Simulation summary

[r2SCAN+U] rhombohedral MgVO2 (magnesium vanadium oxide) (space group R-3m), temperature: 300 (remark: without scattering by spins): lattice thermal conductivity in its best direction at 300 K by the Boltzmann equation in r2SCAN+U = 32.75 W/(m K), mean lattice thermal conductivity with one isotope of each element at 300 K by the Boltzmann equation in r2SCAN+U = 32.73 W/(m K), lattice thermal conductivity along a at 300 K by the Boltzmann equation in r2SCAN+U = 29.99 W/(m K), lattice thermal conductivity along b at 300 K by the Boltzmann equation in r2SCAN+U = 29.99 W/(m K), lattice thermal conductivity along c at 300 K by the Boltzmann equation in r2SCAN+U = 32.75 W/(m K)
[r2SCAN+U] orthorhombic La2VO5 (lanthanum vanadium oxide) (space group Pnma), temperature: 300 (remark: without scattering by spins): lattice thermal conductivity in its best direction at 300 K by the Boltzmann equation in r2SCAN+U = 3.45 W/(m K), mean lattice thermal conductivity with one isotope of each element at 300 K by the Boltzmann equation in r2SCAN+U = 2.75 W/(m K), lattice thermal conductivity along a at 300 K by the Boltzmann equation in r2SCAN+U = 2.21 W/(m K), lattice thermal conductivity along b at 300 K by the Boltzmann equation in r2SCAN+U = 3.45 W/(m K), lattice thermal conductivity along c at 300 K by the Boltzmann equation in r2SCAN+U = 2.59 W/(m K)
[r2SCAN+U] tetragonal AlO6SbTi (space group P42nm), temperature: 300: lattice thermal conductivity in its best direction at 300 K by the Boltzmann equation in r2SCAN+U = 18.46 W/(m K), mean lattice thermal conductivity with one isotope of each element at 300 K by the Boltzmann equation in r2SCAN+U = 17.24 W/(m K), share of the heat-carrying phonons' scattering that is by four-phonon collisions at 300 K by the Boltzmann equation in r2SCAN+U = 2.7 %, free path beyond which half of the heat is carried at 300 K by the Boltzmann equation in r2SCAN+U = 69.9 nm, lattice thermal conductivity along a at 300 K by the Boltzmann equation in r2SCAN+U = 16.44 W/(m K), lattice thermal conductivity along b at 300 K by the Boltzmann equation in r2SCAN+U = 16.44 W/(m K)
[r2SCAN+U] orthorhombic CdNpO4 (cadmium neptunium oxide) (space group Cmmm), temperature: 300 (remark: without scattering by spins): lattice thermal conductivity in its best direction at 300 K by the Boltzmann equation in r2SCAN+U = 13.66 W/(m K), mean lattice thermal conductivity with one isotope of each element at 300 K by the Boltzmann equation in r2SCAN+U = 9.22 W/(m K), lattice thermal conductivity along a at 300 K by the Boltzmann equation in r2SCAN+U = 5.93 W/(m K), lattice thermal conductivity along b at 300 K by the Boltzmann equation in r2SCAN+U = 7.93 W/(m K), lattice thermal conductivity along c at 300 K by the Boltzmann equation in r2SCAN+U = 13.66 W/(m K)
[r2SCAN+U] triclinic K3Na3Ni4O8 (potassium sodium nickel oxide) (space group P1), temperature: 300 (remark: without scattering by spins): lattice thermal conductivity in its best direction at 300 K by the Boltzmann equation in r2SCAN+U = 2.35 W/(m K), mean lattice thermal conductivity with one isotope of each element at 300 K by the Boltzmann equation in r2SCAN+U = 1.46 W/(m K), lattice thermal conductivity along a at 300 K by the Boltzmann equation in r2SCAN+U = 0.82 W/(m K), lattice thermal conductivity along b at 300 K by the Boltzmann equation in r2SCAN+U = 0.91 W/(m K), lattice thermal conductivity along c at 300 K by the Boltzmann equation in r2SCAN+U = 2.35 W/(m K)
[r2SCAN+U] rhombohedral HgNiO2 (mercury nickel oxide) (space group R-3m), temperature: 300, grain: 50 (remark: without scattering by spins): lattice thermal conductivity in its best direction at 300 K by the Boltzmann equation in r2SCAN+U = 29.65 W/(m K), mean lattice thermal conductivity with one isotope of each element at 300 K by the Boltzmann equation in r2SCAN+U = 21.91 W/(m K), lattice thermal conductivity along a at 300 K by the Boltzmann equation in r2SCAN+U = 17.26 W/(m K), lattice thermal conductivity along b at 300 K by the Boltzmann equation in r2SCAN+U = 17.26 W/(m K), lattice thermal conductivity along c at 300 K by the Boltzmann equation in r2SCAN+U = 29.65 W/(m K)
[r2SCAN+U] trigonal CuBe2CoO4 (copper beryllium cobalt oxide) (space group P-3m1), temperature: 300: lattice thermal conductivity in its best direction at 300 K by the Boltzmann equation in r2SCAN+U = 155.42 W/(m K), mean lattice thermal conductivity with one isotope of each element at 300 K by the Boltzmann equation in r2SCAN+U = 127.47 W/(m K), share of the heat-carrying phonons' scattering that is by four-phonon collisions at 300 K by the Boltzmann equation in r2SCAN+U = 5.3 %, free path beyond which half of the heat is carried at 300 K by the Boltzmann equation in r2SCAN+U = 84.5 nm, lattice thermal conductivity along a at 300 K by the Boltzmann equation in r2SCAN+U = 155.42 W/(m K), lattice thermal conductivity along b at 300 K by the Boltzmann equation in r2SCAN+U = 155.42 W/(m K)
[r2SCAN+U] monoclinic CsV3O8 (caesium trivanadate) (space group P21/m), temperature: 300: lattice thermal conductivity in its best direction at 300 K by the Boltzmann equation in r2SCAN+U = 2.10 W/(m K), mean lattice thermal conductivity with one isotope of each element at 300 K by the Boltzmann equation in r2SCAN+U = 1.62 W/(m K), share of the heat-carrying phonons' scattering that is by four-phonon collisions at 300 K by the Boltzmann equation in r2SCAN+U = 8.6 %, free path beyond which half of the heat is carried at 300 K by the Boltzmann equation in r2SCAN+U = 6.8 nm, lattice thermal conductivity along a at 300 K by the Boltzmann equation in r2SCAN+U = 2.09 W/(m K), lattice thermal conductivity along b at 300 K by the Boltzmann equation in r2SCAN+U = 1.93 W/(m K)
[r2SCAN+U] monoclinic CuPd4O5 (copper palladium oxide) (space group C2/c), temperature: 300 (remark: without scattering by spins): lattice thermal conductivity in its best direction at 300 K by the Boltzmann equation in r2SCAN+U = 57.64 W/(m K), mean lattice thermal conductivity with one isotope of each element at 300 K by the Boltzmann equation in r2SCAN+U = 58.69 W/(m K), lattice thermal conductivity along a at 300 K by the Boltzmann equation in r2SCAN+U = 49.95 W/(m K), lattice thermal conductivity along b at 300 K by the Boltzmann equation in r2SCAN+U = 54.93 W/(m K), lattice thermal conductivity along c at 300 K by the Boltzmann equation in r2SCAN+U = 57.48 W/(m K)
[r2SCAN+U] MgNiO2 (space group R-3m), temperature: 300, grain: 20 (remark: without scattering by spins): lattice thermal conductivity in its best direction at 300 K by the Boltzmann equation in r2SCAN+U = 27.38 W/(m K), mean lattice thermal conductivity with one isotope of each element at 300 K by the Boltzmann equation in r2SCAN+U = 27.38 W/(m K), lattice thermal conductivity along a at 300 K by the Boltzmann equation in r2SCAN+U = 27.38 W/(m K), lattice thermal conductivity along b at 300 K by the Boltzmann equation in r2SCAN+U = 27.38 W/(m K), lattice thermal conductivity along c at 300 K by the Boltzmann equation in r2SCAN+U = 22.67 W/(m K)
[r2SCAN+U] Cd2NiMnO4 (space group P2/c), temperature: 300 (remark: without scattering by spins): lattice thermal conductivity in its best direction at 300 K by the Boltzmann equation in r2SCAN+U = 6.91 W/(m K), mean lattice thermal conductivity with one isotope of each element at 300 K by the Boltzmann equation in r2SCAN+U = 6.62 W/(m K), lattice thermal conductivity along a at 300 K by the Boltzmann equation in r2SCAN+U = 6.46 W/(m K), lattice thermal conductivity along b at 300 K by the Boltzmann equation in r2SCAN+U = 6.55 W/(m K), lattice thermal conductivity along c at 300 K by the Boltzmann equation in r2SCAN+U = 6.87 W/(m K)
[r2SCAN+U] orthorhombic B8MgNiO14 (space group Amm2), temperature: 300 (remark: without scattering by spins): lattice thermal conductivity in its best direction at 300 K by the Boltzmann equation in r2SCAN+U = 33.28 W/(m K), mean lattice thermal conductivity with one isotope of each element at 300 K by the Boltzmann equation in r2SCAN+U = 31.12 W/(m K), lattice thermal conductivity along a at 300 K by the Boltzmann equation in r2SCAN+U = 33.28 W/(m K), lattice thermal conductivity along b at 300 K by the Boltzmann equation in r2SCAN+U = 28.09 W/(m K), lattice thermal conductivity along c at 300 K by the Boltzmann equation in r2SCAN+U = 29.22 W/(m K)